Simulation summary

At the PBEsol level, B1-phase Al0.67Sc0.33N with Zn occupying 8.33% and Si occupying 8.33% of cation sites (stress-free, one quasi-random Al24Sc16Si4Zn4N48 cell) (remark: not checked against measurements) shows an a-axis lattice constant of 4.220 Å.

According to r2SCAN+rVV10, Ti/C co-substituted B1-Al0.75Sc0.25N (Ti on 8.33% of cation sites, C on 8.33% of anion sites) (stress-free, one quasi-random Al32Sc12Ti4C4N44 cell) (remark: not checked against measurements) has an a-axis lattice constant of 4.202 Å.

At the PBEsol level, ZB AlN containing 8.33% lithium and 8.33% phosphorus (cation basis) (stress-free, one quasi-random Al40Li4P4N48 cell) (remark: not checked against measurements) shows an a-axis lattice constant of 4.359 Å.

At the PBEsol level, a perovskite cell of 8 SrZrO3 units with co-substitution of 1 Sr by Na and 1 O by F (lowest arrangement found, stress-free, space group Pm, pseudocubic axes a ≤ b ≤ c) (remark: not checked against measurements) shows an a-axis lattice constant of 4.082 Å, a cell parameter along the b axis of 4.085 Å, a cell length c of 4.090 Å, a formula unit volume Vfu of 68.21 Å^3, a mean angle subtended at a shared anion by adjacent octahedral cations of 154.8 degrees and a maximum lattice angle deviation from 90° of 0.6 degrees.